Simulation summary

At the r2SCAN level, w-ZnO with 4.17% Al and 2.08% compensating vacancies on the cation sublattice (stress-free, one quasi-random Zn45Al2O48 cell, single domain) (remark: not checked against measurements) shows a C11 of 201 GPa, a C12 of 120 GPa, a C13 of 105 GPa, a C33 of 209 GPa and a C44 of 38 GPa. At the HSE06 level, the Cl_O defect in a-In-Ga-Zn-O with a cation ratio of In:Ga:Zn = 1:1:2 (at an O site originally bonded to Zn at 1.93 Å, Zn at 2.01 Å, In at 2.08 Å, Zn at 2.11 Å) (remark: a learned potential made the glass; not checked against measurements; one site in one model; includes a lasting rearrangement of the glass) shows a Fermi level, counted upwards from the conduction band minimum, at which the ion takes two electrons and parts into a neutral O vacancy and a distant ion (charge +1) of 0.36 eV. At the ωB97M-V/SMD//B3LYP-D4 level, the first transition state for Si-N bond cleavage in the silicon nitride cluster model Si(NH₂)₂(OH)-NHSiH₃ by H₃PO₄ in water (4 further explicit waters, etchant at 1 mol/L, associative path; at this point: Si-O forms) (remark: the vibrations don't confirm a saddle) shows a Wiberg index of the scissile Si–N bond to the leaving group of 0.80, a central Si atomic charge (IAO) of 1.81 e, a leaving N atom charge (IAO) of -1.20 e and a Wiberg bond index of the forming Si–O bond of 0.07. At the transition-state theory on ωB97M-V//r2SCAN+rVV10 with a CCSD(T) cluster correction level, the reaction O-H* + AlMe3 → O-AlMe2* + CH4 (first ligand exchange) on dried amorphous SiO2, with strained, exposed Si and 1.4 free OH per nm² (1.45 nm² cell) (remark: r2SCAN+rVV10 missed its lab check on barriers; one patch of a glass that a learned potential made) shows a log10 of the reaction rate per free site in s⁻¹ from the gas at 1 Torr and 300 °C of 4.4, a log10 of the reaction rate per free site in s⁻¹ from the gas at 1 Torr and 400 °C of 3.8, a log10(k/s⁻¹) from the adsorbed state at 100 °C of 5.7, a log10(k/s⁻¹) from the adsorbed state at 200 °C of 7.0, a log10(k/s⁻¹) from the adsorbed state at 300 °C of 7.9 and a log10(k/s⁻¹) from the adsorbed state at 400 °C of 8.5. According to PBEsol, a single W adatom on Zn(0001) (remark: the same calculation in r2SCAN+rVV10 missed its lab check on barriers) has a minimum activation energy for surface diffusion by hopping of 1.090 eV. At the HSE06 on r2SCAN geometries level, an O atom (bonded to 4 In; 3.37 Å from the defect) (the higher in coupling of 2 such) at an O vacancy (charge +2; the missing O was bonded to 2 In and 1 Zn; nearest metals In at 2.4 Å, Zn at 2.5 Å, In at 2.6 Å, In at 3.3 Å and In at 3.6 Å) in amorphous indium gallium zinc oxide with an atomic ratio of In:Ga:Zn = 10:1:1 (remark: such values missed their lab check; a learned potential made the glass; the structure isn't a minimum in HSE06; includes a lasting rearrangement of the glass) shows a ¹⁷O quadrupolar coupling constant C_Q of 2.05 MHz. According to TASK, an interstitial H defect in the near-interface region of a SiO₂/4H-SiC(1-100) stack (5.6 Å into the amorphous SiO2 from interface 2, bonded to 1 O at charge +1, bonded to 1 O at charge -1) (remark: one site in one model; includes a wider rearrangement of the stack; its rebonding leaves an atom further out short of a bond; involves a charge that breaks a bond of the interface's own; the H stays a proton, with its electrons on the stack's own atoms; not converged with the cell's size; its depth differs with its charge; the same calculation in HSE06 missed its lab check) has a U_eff (q = 0) of -3.18 eV. At the HSE06 ΔSCF on r2SCAN+rVV10 geometries level, an N atom (bonded to 2 C and Ta) of intact adsorbed Ta(NtBu)(NEt2)3 on bare β-Si3N4(0001) (coverage 0.67 per nm²) (remark: its lab check passed, but had no case like this; the surface is metastable, as it has a lower form) shows a N 1s core-level binding energy (CLBE, from the surface's pre-adsorption vacuum level, aligned to one measured peak) of 404.23 eV and a N 1s binding energy shift relative to the substrate peak of 1.57 eV. According to r2SCAN on r2SCAN+rVV10 geometries, a surface O atom (bonded to H and Zr, and to Sn of the adsorbate; accepting an H bond from O; 0.4 Å above the adsorbate-free surface's top heavy atom) beside intact adsorbed Sn(NMe2)4 on hydroxyl-covered monoclinic ZrO₂(-111) with a bridging OH density of 4.5 × 10¹⁴ cm⁻² (coverage 0.75 per nm²) (remark: a bond of the surface opens) has an initial-state Bader charge of O (no core hole) of -1.30 e and an O Bader charge (core-hole state, incl. hole charge) of -0.82 e. At the r2SCAN+rVV10 level, a short-circuited TiN(111)/Hf₀.₅Zr₀.₅O₂(001)/TiN(111) capacitor with a polar Pca2_1 film and Ti-terminated electrodes (8 cation planes thick, ordered alloy, rock-salt TiN strained to fit the film, single domain, polarization counted from cubic fluorite, with Ge in place of all the outermost cations at its top interface, polarized toward the top interface) (remark: not checked against measurements; an interface reacted) shows an out-of-plane polarization ratio P_mid-film/P_bulk of 111 %. According to r2SCAN+rVV10, the reaction Si-N + H2S → Si-SH + H-N of one molecule with one Si-N bond in Si₂N₂O with an amorphous structure (at one 1.75 Å bond picked as typical, with the attacked Si bonded to 1 O and 3 N, and the leaving N to 3 Si at angles of 87° and 134° to the bond, at the transition state) (remark: a learned potential made the glass; the attacked bond doesn't fully break) has an imaginary frequency ν‡ with the rest of the glass network frozen of 1359 1/cm, a distance of the departing nitrogen atom from the attacked silicon atom of 1.85 Å, a d(Si–S) between the attacked atom and the S from the molecule of 2.32 Å, a separation between the incoming molecule's S and the transferred H of 1.72 Å and an interatomic distance between the departing N and the migrating H of 1.45 Å. At the PBEsol ΔSCF on HSE06 geometries level, an O atom (bonded to 1 Si at 1.64 Å and 2 Zr at 2.08 to 2.75 Å; 3.5 Å from the defect's centre; 0.9 Å into the amorphous SiO2 from the interface) at interstitial H (charge +1; 2.0 Å into the amorphous SiO2 from the interface) in a stack of amorphous SiO₂ with an amorphous ZrO₂ overlayer (remark: atoms' shifts narrowly missed their lab check; one small model of the interface; includes this model's interface dipole) shows an O 1s chemical shift from the average binding energy in the bulk-like region of the amorphous ZrO₂ in the absence of the defect of 0.88 eV, a ΔE_init(O 1s) relative to the mean binding energy inside defect-free a-ZrO₂ of 0.17 eV and an O 1s final-state shift, referenced to the mean peak position in the interior of the pristine amorphous ZrO₂ of 0.71 eV. According to DD-PBE0 on HSE06 geometries, Si on B's site next to Si on B's site in h-BN (P63/mmc) (at the measured lattice, charge +1, spin 1/2, about C1 symmetry, nucleus: Si with 4 N at 1.65 to 1.93 Å, part of the defect, 2.81 Å from the atom with the most spin) has an integrated spin magnetization in the atom's Voronoi volume of 0.005 electrons. At the HSE06 on r2SCAN geometries level, substitutional As on the Ga site at a perfect screw dislocation in GaP (gallium phosphide) (No. 216) (Burgers vector 1/2⟨110⟩, line along ⟨110⟩, core structure: glide set, reconstructed with a double period, one defect per 15.4 Å of line) (remark: not checked against measurements) shows a Fermi level above the bulk VBM at which the defect in the bulk changes between charge states 0 and -1 of 2.19 eV. According to r2SCAN on r2SCAN+rVV10 geometries, an O atom (bonded to O, and to Ge of the surface; one of 2 alike) of intact adsorbed O3 on clean Ge(100)-p(2×2) with buckled dimers (coverage 0.78 per nm²) (remark: at best metastable, as a reacted form is lower) has an initial-state Bader charge of O (no core hole) of -0.57 e and a full span of initial-state O 1s XPS shifts within the set of like atoms (highest − lowest) of 0.07 eV. At the r2SCAN with a full core hole level, an O atom (of a hydroxyl; neighbours Zn at 2.01 Å (which has 4 O), Ga at 2.03 Å (5 O), Zn at 2.12 Å (4 O); H at 0.992 Å; 0.99 Å from the defect) at interstitial H (charge +1; as a hydroxyl; nearest metals Ga at 2.4 Å, Zn at 2.4 Å, Zn at 2.6 Å, In at 2.6 Å and In at 2.7 Å) in amorphous indium gallium zinc oxide with an atomic ratio of In:Ga:Zn = 3:2:1 (remark: such values missed their lab check; a learned potential made the glass) shows a shift in the O K-edge absorption threshold with respect to the same atom without the defect of 1.84 eV and an O K-edge absorption centroid shift relative to the same atom without the defect of 1.22 eV. At the r2SCAN+rVV10 level, the etch step *InF + HF(g) → *InF-F + H (on 1 O) (HF splitting its H-F bond) on fluorinated bixbyite In₂O₃(111) surface with 3.4 bridging F/nm² (at a site with one In that starts bonded to O at 2.15, O at 2.16, O at 2.20, O at 2.25, O at 2.27 and F at 2.28 Å, 1.78 nm² cell) shows a position of the slab's highest filled level prior to reaction, with the vacuum level set to zero of -7.26 eV, a lowest unoccupied level of the slab relative to the vacuum level before reaction of -5.52 eV and an out-of-plane dipole change per cell with the reaction products still adsorbed (relative to the surface before reaction, positive outwards) of -0.19 e Å. According to BEEF-vdW on rescaled rev-vdW-DF2 geometries, hydrogen interstitial in the subsurface region of Mo(111) (the most weakly bound atom of an adsorbed layer of 15.5 H atoms/nm² (8 per cell), with the others left on the surface, most stable site up to 2.15 Å deep) (remark: the same calculation in rev-vdW-DF2 missed its lab check on pure metals) has an E − E(H on surface) of 0.75 eV. According to r2SCAN with a full core hole, an O atom (neighbours Ga at 1.86 Å (which has 4 O), Ga at 1.91 Å (4 O), Ga at 2.03 Å (4 O); 1.69 Å from the defect) at an O vacancy (charge +2; the missing O was bonded to 3 Ga; nearest metals Ga at 2.2 Å, Ga at 2.3 Å, Ga at 2.3 Å, Ga at 3.4 Å and In at 3.4 Å) in a-In-Ga-O (cation ratio In:Ga = 1:5) (remark: such values missed their lab check; a learned potential made the glass) has a shift in the O K-edge absorption threshold with respect to the same atom without the defect of 0.33 eV and an O K-edge absorption centroid shift relative to the same atom without the defect of -0.33 eV. At the PBEsol (partly with r2SCAN force constants) + T-matrix and Boltzmann transport level, Al on In's site in ZnInGaO4 (R3m) (ordered model, neutral, 1e20 defects/cm³) (remark: the same calculation in r2SCAN missed its lab check; the real, disordered material conducts heat much less well) shows an average inverse relaxation time for phonon-defect scattering at 3 THz (mass term only) of 11 ns⁻¹. At the PBE0-D3(BJ)/SMD//B3LYP-D4 level, oxidation by aqueous ClO⁻ of the Ge–Ge bond in germanium modeled as a GeH(OH)₂–GeH₃ cluster (3 further explicit waters, etchant at 1 mol/L, multistep oxidation) (remark: this method missed its lab check; the change with temperature is unreliable; only the oxidant's O transfer was searched, and its Cl transfer may be much faster; ωB97M-V's barriers for Ge and SiGe are far above those from measured etch rates) shows a decadic logarithm of the Eyring–Polanyi rate per bond in s⁻¹ at 80 °C with etchant at 1 mol dm⁻³ of 0.4. At the LAK on r2SCAN geometries level, an O atom (bonded to 1 In, 2 Ga and 1 Zn; 3.31 Å from the defect) at an O vacancy with one H 3.9 Å away (charge -1; as H on metal; the missing O was bonded to 2 Ga and 1 Zn; the metals nearest to the vacant site are Zn at 1.2 Å, Ga at 1.8 Å, Ga at 2.2 Å, Zn at 3.1 Å and Zn at 3.6 Å) in amorphous indium gallium zinc oxide with an atomic ratio of In:Ga:Zn = 1:3:2 (remark: such values missed their lab check; a learned potential made the glass; metals trap two of the electrons, and in HSE06 such forms are almost never as stable as charge +1; includes a lasting rearrangement of the glass) shows a ¹⁷O quadrupolar coupling constant C_Q of 2.68 MHz. According to r2SCAN, substitutional V on the Si site at the C core of the Lomer edge dislocation in SiC (silicon carbide) (No. 216) (Burgers vector 1/2⟨110⟩, line along ⟨110⟩, glide plane (001), core structure: 5/7 ring, one defect per 12.3 Å of line) (remark: this method missed its lab check in Si; may be much too strong, as the cell's other dislocations add to the shear; the crystal between the cell's cores is strongly sheared) has a defect–dislocation binding energy at midgap E_F, q = 0 at the core and q = +1 in the bulk, positive for attraction of 0.78 eV, a binding energy to the dislocation in charge state +1 (positive = attractive) of 0.49 eV and a binding energy to the dislocation in charge state 0 (positive = attractive) of 0.99 eV. At the G0W0@ωB97X-D3(BJ)//ωB97X-D3(BJ) level, gaseous SeCl(OiPr) (name: chloro(isopropoxo)selenium) (remark: not checked against measurements) shows a binding energy of occupied level 13, counted from the highest, with levels of like energy grouped of 21.5 eV, a binding energy of occupied level 14, counted from the highest, with levels of like energy grouped of 22.9 eV, a binding energy of occupied level 15, counted from the highest, with levels of like energy grouped of 25.0 eV, a binding energy of occupied level 16, counted from the highest, with levels of like energy grouped of 25.9 eV and a binding energy of occupied level 17, counted from the highest, with levels of like energy grouped of 31.7 eV.